Calculations on the barium calcium magnesium chloride BaCaMgCl6 in P-31c with r²SCAN+rVV10 yield an effective mass of electrons of 0.74 m0.

With r²SCAN+rVV10, we obtain for C8H18N10S2 in P-1 an effective mass of electrons of 5.20 m0.

Calculations on C12H14I6N2 in P-1 with r²SCAN+rVV10 yield an effective mass of electrons of 4.80 m0.

With r²SCAN+rVV10, we obtain for K2NaTaTe4 in I-42m an effective mass of electrons of 0.91 m0.